Computed values

At the DFT (r2SCAN) level, NiAs-type manganese arsenide shows a r.m.s. amplitude of thermal vibration of Mn along the c-axis at T = 298 K of 0.078 Å, an rms displacement of Mn perpendicular to c at 298 K of 0.093 Å, a r.m.s. amplitude of thermal vibration of As along the c-axis at T = 298 K of 0.093 Å and an rms displacement of As perpendicular to c at 298 K of 0.080 Å.
According to DFT (r2SCAN), Ag2BeSnS4 (space group I-4) has a r.m.s. amplitude of thermal vibration of Ag along the c-axis at T = 298 K of 0.175 Å, an rms displacement of Ag perpendicular to c at 298 K of 0.160 Å, a r.m.s. amplitude of thermal vibration of Be along the c-axis at T = 298 K of 0.114 Å, an rms displacement of Be perpendicular to c at 298 K of 0.112 Å, a r.m.s. amplitude of thermal vibration of Sn along the c-axis at T = 298 K of 0.102 Å and an rms displacement of Sn perpendicular to c at 298 K of 0.101 Å.
At the DFT (r2SCAN) level, Ruddlesden-Popper ZrBa₂O₄ (space group I4/mmm) shows a r.m.s. amplitude of thermal vibration of Ba along the c-axis at T = 298 K of 0.074 Å, an rms displacement of Ba perpendicular to c at 298 K of 0.093 Å, a r.m.s. amplitude of thermal vibration of Zr along the c-axis at T = 298 K of 0.070 Å, an rms displacement of Zr perpendicular to c at 298 K of 0.057 Å, a r.m.s. amplitude of thermal vibration of O along the c-axis at T = 298 K of 0.100 Å and an rms displacement of O perpendicular to c at 298 K of 0.113 Å.
At the DFT (r2SCAN) level, monoclinic Cr₂GaNaO₈ (space group C2/m) shows a u_rms(Na) along a at 298 K of 0.153 Å, a u_rms(Na) along b at 298 K of 0.156 Å, a r.m.s. amplitude of thermal vibration of Na along the c-axis at T = 298 K of 0.110 Å, a u_rms(Ga) along a at 298 K of 0.094 Å, a u_rms(Ga) along b at 298 K of 0.076 Å and a r.m.s. amplitude of thermal vibration of Ga along the c-axis at T = 298 K of 0.098 Å.
At the DFT (r2SCAN) level, monoclinic PdMgLa₂O₆ (space group P2₁/c) shows a u_rms(La) along a at 298 K of 0.073 Å, a u_rms(La) along b at 298 K of 0.074 Å, a r.m.s. amplitude of thermal vibration of La along the c-axis at T = 298 K of 0.072 Å, a u_rms(Mg) along a at 298 K of 0.069 Å, a u_rms(Mg) along b at 298 K of 0.069 Å and a r.m.s. amplitude of thermal vibration of Mg along the c-axis at T = 298 K of 0.070 Å.
According to r²SCAN+U, Ba2CrNbO6 (space group P63/mmc) has a r.m.s. amplitude of thermal vibration of Ba along the c-axis at T = 298 K of 0.079 Å, an rms displacement of Ba perpendicular to c at 298 K of 0.074 Å, a r.m.s. amplitude of thermal vibration of Cr along the c-axis at T = 298 K of 0.055 Å, an rms displacement of Cr perpendicular to c at 298 K of 0.057 Å, a r.m.s. amplitude of thermal vibration of Nb along the c-axis at T = 298 K of 0.052 Å and an rms displacement of Nb perpendicular to c at 298 K of 0.054 Å.
According to DFT (r2SCAN), monoclinic ordered Zr₀.₅Ti₀.₅O₂ (space group P2/c) has a u_rms(Zr) along a at 298 K of 0.059 Å, a u_rms(Zr) along b at 298 K of 0.058 Å, a r.m.s. amplitude of thermal vibration of Zr along the c-axis at T = 298 K of 0.058 Å, a u_rms(Ti) along a at 298 K of 0.058 Å, a u_rms(Ti) along b at 298 K of 0.061 Å and a r.m.s. amplitude of thermal vibration of Ti along the c-axis at T = 298 K of 0.056 Å.
At the r²SCAN+rVV10 level, Ba3LaS4 (space group P2/c) shows a u_rms(S) along a at 298 K of 0.099 Å, a u_rms(S) along b at 298 K of 0.098 Å and a r.m.s. amplitude of thermal vibration of S along the c-axis at T = 298 K of 0.100 Å.
At the r²SCAN+U level, monoclinic VHfO₄ (space group P2/c) shows a u_rms(O) along a at 298 K of 0.068 Å, a u_rms(O) along b at 298 K of 0.068 Å and a r.m.s. amplitude of thermal vibration of O along the c-axis at T = 298 K of 0.069 Å.
According to r²SCAN+rVV10, trigonal GeSiAsP (space group P3m1) has a r.m.s. amplitude of thermal vibration of P along the c-axis at T = 298 K of 0.121 Å and an rms displacement of P perpendicular to c at 298 K of 0.085 Å.
According to DFT (r2SCAN), monoclinic Cu₃GeO₁₀P₂ (space group P2₁/m) has a u_rms(P) along a at 298 K of 0.068 Å, a u_rms(P) along b at 298 K of 0.074 Å, a r.m.s. amplitude of thermal vibration of P along the c-axis at T = 298 K of 0.069 Å, a u_rms(O) along a at 298 K of 0.100 Å, a u_rms(O) along b at 298 K of 0.103 Å and a r.m.s. amplitude of thermal vibration of O along the c-axis at T = 298 K of 0.093 Å.
According to r²SCAN+rVV10, monoclinic N₂H₈S₂O₈ (space group P2₁/c) has a u_rms(N) along a at 298 K of 0.151 Å, a u_rms(N) along b at 298 K of 0.146 Å, a r.m.s. amplitude of thermal vibration of N along the c-axis at T = 298 K of 0.150 Å, a u_rms(H) along a at 298 K of 0.240 Å, a u_rms(H) along b at 298 K of 0.239 Å and a r.m.s. amplitude of thermal vibration of H along the c-axis at T = 298 K of 0.256 Å.